{"formula": "Ta2Ti2Si3Ge", "sg": "Pmmm", "case": "1 + 1 superlattice", "xc": "DFT-PBEsol", "mass density [g/cm^3]": 8.440, "mean nearest-neighbor separation [Å]": 2.575, "lattice constant a [Å]": 3.556, "unit-cell edge length b [Å]": 4.526, "lattice parameter c [Å]": 7.513, "mean bond length at the Ti site for 12-fold coordination [Å]": 2.802}
{"formula": "tungsten sulfoselenide", "sg": "P-3m1, trigonal", "case": "m/n superlattice, m = 2, n = 2", "xc": "PBE+D3(BJ)", "mass density [g/cm^3]": 8.769, "mean nearest-neighbor separation [Å]": 2.452, "lattice constant a [Å]": 3.215, "lattice parameter c [Å]": 12.47, "mean bond length at the S site for 3-fold coordination [Å]": 2.413, "mean bond length at the Se site for 3-fold coordination [Å]": 2.529}
{"formula": "CuRh", "sg": "R-3m, rhombohedral", "case": "m/n superlattice, m = 1, n = 1", "xc": "DFT-PBEsol", "mass density [g/cm^3]": 10.94, "mean nearest-neighbor separation [Å]": 2.593, "lattice constant a [Å]": 2.637, "lattice parameter c [Å]": 12.59, "mean bond length at the Rh site for 12-fold coordination [Å]": 2.615, "mean bond length at the Cu site for 12-fold coordination [Å]": 2.615}
{"formula": "BaSrNbTiO6", "sg": "P4/mmm", "case": "2 + 2 superlattice", "xc": "DFT-PBEsol", "mass density [g/cm^3]": 5.994, "mean nearest-neighbor separation [Å]": 2.144, "lattice constant a [Å]": 4.001, "lattice parameter c [Å]": 15.98, "mean bond length at the Sr site for 12-fold coordination [Å]": 2.807, "mean bond length at the Ba site for 12-fold coordination [Å]": 2.852}
{"formula": "InGaPAs", "sg": "P-4m2", "case": "2 + 2 superlattice", "xc": "DFT-r2SCAN", "mass density [g/cm^3]": 4.987, "mean nearest-neighbor separation [Å]": 2.475, "lattice constant a [Å]": 4.078, "lattice parameter c [Å]": 11.63, "mean bond length at the In site for 4-fold coordination [Å]": 2.573, "mean bond length at the Ga site for 4-fold coordination [Å]": 2.440}
{"formula": "Ni2Pd2SiGe3", "sg": "Pm, monoclinic", "case": "m/n superlattice, m = 1, n = 1", "xc": "DFT-r2SCAN", "mass density [g/cm^3]": 8.300, "mean nearest-neighbor separation [Å]": 2.370, "lattice constant a [Å]": 5.530, "unit-cell edge length b [Å]": 3.473, "lattice parameter c [Å]": 6.002, "interaxial angle β in the conventional cell [degrees]": 90.28}
{"formula": "AgPt", "sg": "P3m1, trigonal", "case": "m/n superlattice, m = 2, n = 2", "xc": "DFT-PBE", "mass density [g/cm^3]": 15.29, "mean nearest-neighbor separation [Å]": 2.813, "lattice constant a [Å]": 2.813, "lattice parameter c [Å]": 9.601, "mean bond length at the Ag site for 12-fold coordination [Å]": 2.864, "mean bond length at the Pt site for 12-fold coordination [Å]": 2.848}
{"formula": "PZT 50/50", "sg": "P4mm, tetragonal", "case": "m/n superlattice, m = 2, n = 2", "xc": "DFT-PBE", "mass density [g/cm^3]": 7.479, "mean nearest-neighbor separation [Å]": 2.057, "lattice constant a [Å]": 3.976, "lattice parameter c [Å]": 18.24, "mean nearest-neighbour distance of Ti [Å]": 1.752, "mean nearest-neighbour distance of Zr [Å]": 1.924}
{"formula": "HfSi2C3", "sg": "P63mc, hexagonal", "xc": "DFT-PBE", "mass density [g/cm^3]": 6.063, "mean nearest-neighbor separation [Å]": 1.946, "lattice constant a [Å]": 3.237, "lattice parameter c [Å]": 16.34, "mean bond length at the Hf site for 4-fold coordination [Å]": 2.130}
{"formula": "cubic BaPbO3", "sg": "Pm-3m", "xc": "DFT-PBE", "mass density [g/cm^3]": 7.924, "mean nearest-neighbor separation [Å]": 2.355, "lattice constant a [Å]": 4.349, "mean bond length at the Pb site for 6-fold coordination [Å]": 2.175, "observed": "density 8.3 g/cm³ (perovskite), a = 4.262 Å (cubic perovskite)"}
{"formula": "HfZrSeTe3", "sg": "P3m1, trigonal", "case": "m/n superlattice, m = 1, n = 1", "xc": "PBE+D3(BJ)", "mass density [g/cm^3]": 7.386, "mean nearest-neighbor separation [Å]": 2.811, "lattice constant a [Å]": 3.827, "lattice parameter c [Å]": 12.96, "mean bond length at the Zr site for 6-fold coordination [Å]": 2.883, "mean bond length at the Hf site for 6-fold coordination [Å]": 2.775}
{"formula": "Cs2Sn2IBr4Cl", "sg": "P4/mmm, tetragonal", "case": "m/n superlattice, m = 1, n = 1", "xc": "DFT-r2SCAN", "mass density [g/cm^3]": 4.039, "mean nearest-neighbor separation [Å]": 3.121, "lattice constant a [Å]": 5.850, "lattice parameter c [Å]": 11.84, "mean bond length at the I site for 2-fold coordination [Å]": 3.182, "mean bond length at the Cl site for 2-fold coordination [Å]": 2.735}
{"formula": "CdHgAs4", "sg": "F222, orthorhombic", "case": "m/n superlattice, m = 1, n = 1", "xc": "DFT-r2SCAN", "mass density [g/cm^3]": 6.590, "mean nearest-neighbor separation [Å]": 2.536, "lattice constant a [Å]": 4.747, "unit-cell edge length b [Å]": 11.39, "lattice parameter c [Å]": 11.43, "mean bond length at the Cd site for 4-fold coordination [Å]": 2.736}
{"formula": "ReMoSSeTe2", "sg": "P3m1, trigonal", "case": "m/n superlattice, m = 1, n = 1", "xc": "rev-vdW-DF2", "mass density [g/cm^3]": 8.256, "mean nearest-neighbor separation [Å]": 2.558, "lattice constant a [Å]": 3.367, "lattice parameter c [Å]": 13.29, "mean bond length at the Mo site for 6-fold coordination [Å]": 2.630, "mean bond length at the Re site for 6-fold coordination [Å]": 2.579}
{"formula": "InAlSbAs", "sg": "Pm, monoclinic", "case": "m/n superlattice, m = 1, n = 1", "xc": "DFT-PBE", "mass density [g/cm^3]": 4.724, "mean nearest-neighbor separation [Å]": 2.612, "lattice constant a [Å]": 7.587, "unit-cell edge length b [Å]": 4.377, "lattice parameter c [Å]": 7.598, "interaxial angle β in the conventional cell [degrees]": 109.4}
{"formula": "cubic trivanadium silicide", "xc": "DFT-PBEsol", "mass density [g/cm^3]": 5.922, "mean nearest-neighbor separation [Å]": 2.401, "lattice constant a [Å]": 4.664, "mean bond length at the Si site for 12-fold coordination [Å]": 2.607, "observed": "density 5.67 g/cm³ (X-ray), a = 4.722 Å (A15, with 0.25% Fe, Mn)"}
{"formula": "In2Al2SbAsP2", "sg": "Pmm2, orthorhombic", "case": "m/n superlattice, m = 1, n = 1", "xc": "DFT-PBEsol", "mass density [g/cm^3]": 4.436, "mean nearest-neighbor separation [Å]": 2.484, "lattice constant a [Å]": 4.134, "unit-cell edge length b [Å]": 8.366, "lattice parameter c [Å]": 5.869, "mean bond length at the As site for 4-fold coordination [Å]": 2.530}
{"formula": "HfScN2", "sg": "P4/nmm, tetragonal", "case": "m/n superlattice, m = 2, n = 2", "xc": "DFT-PBE", "mass density [g/cm^3]": 9.004, "mean nearest-neighbor separation [Å]": 2.221, "lattice constant a [Å]": 3.200, "lattice parameter c [Å]": 9.058, "mean bond length at the Hf site for 6-fold coordination [Å]": 2.262, "mean bond length at the Sc site for 6-fold coordination [Å]": 2.266}
{"formula": "MnCoAs", "sg": "F-43m, cubic", "xc": "DFT-PBE", "mass density [g/cm^3]": 7.370, "mean nearest-neighbor separation [Å]": 2.399, "lattice constant a [Å]": 5.541, "mean bond length at the As site for 4-fold coordination [Å]": 2.399}
{"formula": "CoNiGe4", "sg": "P4/mmm, tetragonal", "xc": "DFT-PBE", "mass density [g/cm^3]": 7.300, "mean nearest-neighbor separation [Å]": 2.463, "lattice constant a [Å]": 4.033, "lattice parameter c [Å]": 5.708, "mean bond length at the Ge site for 4-fold coordination [Å]": 2.470}
{"formula": "HfTiPdZn", "sg": "P4mm, tetragonal", "case": "m/n superlattice, m = 3, n = 3", "xc": "DFT-PBEsol", "mass density [g/cm^3]": 10.15, "mean nearest-neighbor separation [Å]": 2.754, "lattice constant a [Å]": 3.272, "lattice parameter c [Å]": 18.24, "mean bond length at the Ti site for 14-fold coordination [Å]": 2.901, "mean bond length at the Hf site for 14-fold coordination [Å]": 3.003}
{"formula": "PbSiSnGe", "sg": "Pm, monoclinic", "case": "m/n superlattice, m = 2, n = 2", "xc": "DFT-PBEsol", "mass density [g/cm^3]": 6.122, "mean nearest-neighbor separation [Å]": 2.545, "lattice constant a [Å]": 8.779, "unit-cell edge length b [Å]": 4.297, "lattice parameter c [Å]": 12.27, "interaxial angle β in the conventional cell [degrees]": 91.17}
{"formula": "LiAg", "sg": "R-3m", "case": "2 + 2 superlattice", "xc": "DFT-PBEsol", "mass density [g/cm^3]": 5.756, "mean nearest-neighbor separation [Å]": 2.743, "lattice constant a [Å]": 2.852, "lattice parameter c [Å]": 28.21, "mean bond length at the Li site for 12-fold coordination [Å]": 2.881, "mean bond length at the Ag site for 12-fold coordination [Å]": 2.843, "observed": "LiAg (CsCl type, Pm-3m): density 5.99 g/cm³"}
{"formula": "Sn2SSe", "sg": "P3m1", "xc": "DFT-PBEsol", "mass density [g/cm^3]": 5.495, "mean nearest-neighbor separation [Å]": 2.761, "lattice constant a [Å]": 3.958, "lattice parameter c [Å]": 7.762, "mean bond length at the Sn site for 6-fold coordination [Å]": 3.013}